{"formula": "crystalline ZrF4", "sg": "C2/c", "case": "etch reaction ZrF4(s) + 4 Hhfac(g) → Zr(hfac)4(g) + 4 HF(g)", "xc": "RPBE//r2SCAN+rVV10", "remark": "only r2SCAN+rVV10 has a lab check's verdict", "overall reaction energy per atom removed [eV]": 1.78}
{"formula": "the aqueous conversion of [CdCl3(H2O)3]⁻ (distorted octahedral, singlet) to [CdCl3(H2O)2]⁻ (trigonal bipyramidal, singlet)", "case": "balanced by liquid water", "xc": "LC-ωPBE-D3(BJ)/SMD//B3LYP-D4 with no outer waters", "remark": "not checked against measurements", "standard Gibbs energy change at 25 °C [kJ/mol]": -21.5}
{"formula": "T-phase HfSe2 homobilayer with parallel AA stacking", "case": "atomic planes listed from the bottom, A/B/C for anions and a/b/c for cations", "xc": "rev-vdW-DF2", "remark": "not checked against measurements", "interlayer shear mode of rigid layers [cm-1]": 15.4, "interlayer breathing mode of rigid layers [cm-1]": 28.3}
{"formula": "Pca2₁ HfO2 with 3.12% Ca on cation sites, compensated by vacancies on 1.56% of O sites", "case": "ε_biax = -1%, (111) film, one Hf31CaO63 SQS, monodomain, axes: 1 long, 3 along P (P = 0 in fluorite)", "xc": "r2SCAN+rVV10", "remark": "not checked against measurements", "elastic constant C11 [GPa]": 420, "elastic constant C22 [GPa]": 407, "elastic constant C33 [GPa]": 399, "elastic constant C23 [GPa]": 136, "elastic constant C13 [GPa]": 132, "elastic constant C12 [GPa]": 168}
{"formula": "gaseous Mn2(CO)10", "case": "name: dimanganese decacarbonyl", "xc": "ωB97X-D3(BJ)", "Mn-Mn distance [Å]": 2.831, "shortest Mn-C distance [Å]": 1.806}
{"formula": "monoclinic HfO2", "sg": "P2_1/c, monoclinic", "case": "H–Sr complex (H_i–Sr_Hf), μ_tot(q = 0) = 1 μB, μ_tot(q = -1) = 0 μB", "xc": "HISS", "remark": "one charge is never the lowest (negative U); such barriers missed their lab check, and real ones can be far lower", "classical capture barrier from the configuration-coordinate curves (electron capture at charge 0) [eV]": 1.39, "Marcus capture barrier (electron capture at charge 0) [eV]": 2.02}
{"formula": "wurtzite AlN", "case": "N–H complex (N_i–H_i), charge 0, C1 symmetry, local vibrational mode: the 3rd highest of 4, mainly a stretch of N-N", "xc": "r2SCAN", "share of the mode's kinetic energy (on the defect's N)": 0.61, "share of the mode's kinetic energy (on an N 1.46 Å from the defect's N)": 0.33, "share of the mode's kinetic energy (on an Al 1.82 Å from the defect's N)": 0.03, "angle of the motion from the c axis (for the defect's N) [degrees]": 9}
{"formula": "β-Si3N4(0001) with 6.0 NH2 and 6.0 NH per nm²", "case": "reaction N-Zr(C5H5)(NMe2)2* + NH3 → N-Zr(C5H5)(NH2)(NMe2)* + HNMe2 (co-reactant's ligand exchange; following N-H* + ZrCp(NMe2)3 → N-Zr(C5H5)(NMe2)2* + HNMe2; the grafted Zr is bonded to one NH of the surface), 1.50 nm² cell", "xc": "HSE06-D3(BJ)//r2SCAN+rVV10", "remark": "not checked against measurements", "adsorption energy before reaction (negative if bound) [eV]": -0.32, "reaction energy (from the separated reactants to the separated products) [eV]": 0.14, "reaction energy (from the separated reactants to the separated products, at the best site found) [eV]": -0.10, "reaction energy (from the separated reactants to the adsorbed products, before desorption) [eV]": 0.10, "desorption energy of the gaseous product [eV]": 0.04}
{"formula": "ion-pair dissociation channel e⁻ + C2F6 → CF3⁻ + CF3⁺ + e⁻ (gas phase)", "case": "parent molecule: hexafluoroethane", "xc": "ωB97M-V//ωB97X-D3(BJ)", "remark": "not checked against measurements", "thermochemical threshold energy at 0 K [eV]": 11.30}
{"formula": "gas-phase reaction Zn(OEt)2 → Zn(OH)(OEt) + C2H4", "xc": "ωB97M-V//PBE0-D3(BJ)", "remark": "not checked against measurements", "reaction enthalpy at 298 K [kJ/mol]": 49.1, "Gibbs energy of reaction at 298 K and 1 bar [kJ/mol]": 0.0, "Gibbs energy of reaction at 500 K and 1 bar [kJ/mol]": -36, "Gibbs energy of reaction at 700 K and 1 bar [kJ/mol]": -73}
{"formula": "amorphous In-Ga-Zn oxide (In:Ga:Zn = 4:2:3)", "case": "O atom (bonded to 3 Ga; 3.73 Å from the defect) at an O vacancy holding two H (charge 0; as two H on metals; the missing O was bonded to 3 In and 1 Zn; nearest metals Zn at 2.1 Å, In at 2.2 Å, In at 2.3 Å, In at 2.5 Å and Zn at 3.1 Å)", "xc": "LAK on r2SCAN geometries", "remark": "such values missed their lab check; a learned potential made the glass", "quadrupole coupling C_Q of ¹⁷O [MHz]": 4.43}
{"formula": "gaseous chlorine monofluoride (ClF)", "case": "Cl atom (bonded to F), molecule in vacuo", "xc": "RPBE ΔSCF on r2SCAN+rVV10 geometries", "core-level Cl 2p3/2 binding energy (from the vacuum level, calibrated to one measured line) [eV]": 209.27, "core-level Cl 2p3/2 binding-energy shift (relative to Cl bonded to H in gaseous HCl) [eV]": 1.88}
{"formula": "H-capped Si(111) (one H per first-layer Si) functionalized with 2.6 Cl per nm² by displacement of H", "case": "recoil ejection of Cl from the surface, outward normal impulse on an outermost chlorine atom bound to 1 surface silicon atom, recoil energy 4.929 eV, one trajectory in a 1.15 nm² simulation cell at 0 K", "xc": "r2SCAN molecular dynamics", "magnetic moment within the Cl's atomic spheres (at 10.27 fs) [μB]": 0.00, "magnetic moment within the Cl's atomic spheres (at 22.81 fs) [μB]": 0.00, "magnetic moment within the Cl's atomic spheres (at 38.21 fs) [μB]": 0.00, "magnetic moment within the Cl's atomic spheres (at 55.81 fs) [μB]": 0.36, "magnetic moment within the Cl's atomic spheres (at 80.01 fs) [μB]": 0.44}
{"formula": "a-InGaO (In:Ga = 1:2)", "case": "Ga atom (neighbours O at 1.86, 1.86, 1.87 and 1.98 Å; H at 1.81 Å; nearest metal In at 2.97 Å; 1.81 Å from the defect) at interstitial H (charge -1; as H on metal; nearest metals Ga at 1.8 Å, In at 1.9 Å, In at 2.7 Å, Ga at 2.9 Å and Ga at 3.4 Å)", "xc": "HSE06 on r2SCAN geometries", "remark": "such values missed their lab check; a learned potential made the glass; usually not the lowest form at this charge", "quadrupole coupling C_Q of ⁷¹Ga [MHz]": -10.7, "field-gradient asymmetry η": 0.81}
{"formula": "Ru(0001) with one fcc-bound H atom per top-layer Ru atom", "case": "N atom (in C6H19N2Si, which has no bond to the surface; bonded to 2 C and Si) of reacted SiMe2(NMe2)2 (turned into C6H19N2Si (with H from the slab, with no bond to the surface)), surface coverage 0.99 nm⁻²", "xc": "RPBE ΔSCF on r2SCAN+rVV10 geometries", "remark": "its lab check passed, but had no case like this; other products may be lower; the hole is probably overscreened in this small cell; a charge-transfer final state, so the main line may lie higher", "core-level N 1s binding energy (from the Fermi level, calibrated to one measured line) [eV]": 400.30}
{"formula": "O-deficient site (V_O) with 2 F added, close to the a-HfO2/a-SiO2 interface", "case": "z = 1.2 Å into amorphous HfO2, with z = 0 at interface 1", "xc": "r2SCAN", "remark": "one site in one model; includes a wider rearrangement of the stack; not checked against measurements", "binding energy (positive if bound) relative to 2 free F atoms (charge 0 before and after) [eV]": 12.50, "binding energy (positive if bound) relative to 2 free F atoms (Fermi level at the CBM of amorphous HfO2) [eV]": 12.50}
{"formula": "rutile TiO2", "sg": "P42/mnm", "case": "interstitial Al, with the pure elements as reservoirs", "xc": "rev-vdW-DF2 with HSE06 band edges", "remark": "a lower state may be missing; not checked against measurements", "formation energy with Fermi level in mid gap [eV]": -5.29, "most stable charge with Fermi level in mid gap [e]": 3}
{"formula": "a-InGaZnO (In:Ga:Zn = 1:3:2)", "case": "Zn atom (bonded to 5 O; to 4 O without the defect; 2.67 Å from the defect) at interstitial H (charge -1; as a hydroxyl; nearest metals Ga at 2.4 Å, Zn at 2.7 Å, Ga at 2.9 Å, In at 3.1 Å and In at 3.2 Å)", "xc": "LAK on r2SCAN geometries", "remark": "such values missed their lab check; a learned potential made the glass; metals trap two of the electrons, and in HSE06 such forms are almost never as stable as charge +1; includes a lasting rearrangement of the glass", "quadrupole coupling C_Q of ⁶⁷Zn [MHz]": 20.0}
{"formula": "ordered Hf0.5Zr0.5O2", "sg": "Pc, monoclinic", "case": "S atom occupying an O lattice site (SO), ordered alloy, ground-state structure in each charge state", "xc": "DD-r2SCAN", "remark": "not checked against measurements", "relaxation volume (charge 0) [Å³]": 9.3, "slope of the formation energy with tensile biaxial strain in the (001) plane (charge 0) [meV/%]": -235, "slope of the formation energy with tensile strain under uniaxial stress along [100] (charge 0) [meV/%]": -77}
{"formula": "product complex of the gas-phase protolysis Ir(EtCp)(chd) + CH3OH → Ir(CH3O)(chd) + EtCpH", "case": "singlet; EtCpH: 1-ethylcyclopentadiene, chd: 1,3-cyclohexadiene", "xc": "PBE0-D3(BJ)//ωB97X-D3(BJ)", "remark": "not checked against measurements", "enthalpy at 298 K relative to the separated reactants [kJ/mol]": 81.7}
{"formula": "Al", "sg": "Fm-3m, cubic", "case": "Al interstitial (Al_i), two Al atoms sharing one Al site, pair axis roughly ∥ ⟨100⟩", "xc": "r2SCAN + dilute-defect thermodynamics with r2SCAN vibrations", "remark": "not checked against measurements", "log10 of the equilibrium concentration per lattice site at 400 °C": -20.4}
{"formula": "electron-attachment-induced cleavage of vapor-phase SnOBr into neutral SnO and the atomic bromine anion", "xc": "ωB97M-V//ωB97X-D3(BJ)", "remark": "not checked against measurements", "thermochemical threshold energy at 0 K [eV]": -1.83}
{"formula": "Ru in place of one Rh atom 5.2 Å below the Rh(110) surface", "xc": "RPBE on rescaled rev-vdW-DF2 geometries", "remark": "the same calculation in rev-vdW-DF2 missed its lab check on pure metals", "substitution energy (Ru taken from solid Ru, Rh returned to solid Rh) [eV]": 0.03}
{"formula": "Si-terminated TiSi(210) (lattice constants b < c < a) with adsorbed SiBr3CH3", "xc": "RPBE//rev-vdW-DF2", "remark": "the same calculation in rev-vdW-DF2 missed its lab check", "adsorption energy (negative if bound) [eV]": 0.27, "formation energy (against CH4(g), SiH4(g), HBr(g) and H2(g)) [eV]": -1.60}
{"formula": "Cl at the coincidence-site interface formed by Mo(110) and wurtzite-type AlN(000-1) with N termination", "case": "one impurity atom per 0.84 nm², near-coincidence match of 6:5 surface cells, in-plane rotation 19.5°, misfit accommodated by straining AlN 1.4% and -0.6%", "xc": "PBEsol", "remark": "the same calculation in r2SCAN missed its lab check; an idealized interface, with no sites tried inside the AlN; includes a transfer of charge that parted faces wouldn't have", "Rice-Wang change in the work of separation per solute atom (negative if embrittling) (solute on the AlN fracture surface) [eV]": -1.75}
{"formula": "one added water molecule (whole or as two hydroxyls) in amorphous InGaZnO4 of low density (5.53 g/cm³)", "case": "mean over sites beside voids", "xc": "r2SCAN", "remark": "a learned potential made the glass; not checked against measurements, and a related check on crystals missed", "energy as two hydroxyls less that as the whole molecule [eV]": -0.40}
{"formula": "gaseous AlH2(SH)", "case": "name: dihydrido(sulfanyl)aluminium", "xc": "binary-encounter-Bethe (BEB) theory on Hartree-Fock orbitals with an ωB97M-V threshold", "remark": "not checked against measurements", "total electron-impact ionization cross section at 12 eV [Å²]": 0.358, "total electron-impact ionization cross section at 15 eV [Å²]": 1.63, "total electron-impact ionization cross section at 20 eV [Å²]": 3.84, "total electron-impact ionization cross section at 30 eV [Å²]": 6.37, "total electron-impact ionization cross section at 50 eV [Å²]": 7.86, "total electron-impact ionization cross section at 70 eV [Å²]": 7.84}
{"formula": "perovskite-phase SrTiO3 with Ca occupying 3 of the Sr sites in 8 formula units", "case": "one quasi-random supercell, stress: none, space group: Pm, pseudocubic axes: a ≤ b ≤ c", "xc": "PBEsol", "remark": "not checked against measurements; the perovskite cell's tilts and polarity may come from its cation order; omits the quantum motion that keeps real SrTiO3 non-polar; includes local shifts around the defects", "mean polar displacement of Ti along a [Å]": 0.000, "mean polar displacement of Ti along b [Å]": 0.049, "mean polar displacement of Ti along c [Å]": 0.086}
{"formula": "vapor-phase elimination of atomic I from SiF2I to give SiF2", "xc": "r2SCAN-D4//ωB97X-D3(BJ)", "remark": "not checked against measurements", "bond dissociation energy at 0 K [eV]": 1.52}
{"formula": "ZrO2/SiO2 on a (001)-oriented silicon substrate", "case": "mean line of the regular O atoms inside the amorphous ZrO2 in a stack", "xc": "HSE06 ΔSCF", "remark": "one small model of the interface; includes this model's interface dipole", "core-level O 1s binding energy (from the valence band maximum of Si, calibrated to one measured line) [eV]": 530.40}
{"formula": "an isolated pair of neutral F and Ar atoms", "case": "lowest electronic state found, spin-unrestricted", "xc": "scalar-relativistic Hartree-Fock", "remark": "unlike r2SCAN's", "net number of unpaired spins (0.1 Å apart)": 3, "net number of unpaired spins (0.15 Å apart)": 1, "net number of unpaired spins (0.2 Å apart)": 1, "net number of unpaired spins (0.25 Å apart)": 1, "net number of unpaired spins (0.4 Å apart)": 3}
{"formula": "a 5-atom Cu cluster on Si0.5Ge0.5(100)-(2×1), with one H on each dimer atom", "case": "lowest flat-lying form", "xc": "r2SCAN+rVV10", "shortest Cu-Cu distance within the cluster [Å]": 2.34, "shortest distance to a surface H atom [Å]": 1.63, "net Bader charge on the cluster [e]": 0.19, "net Hirshfeld spin moment on the cluster [μB]": 0.0, "adhesion energy against the free cluster frozen in this shape (positive if bound) [eV]": 5.02}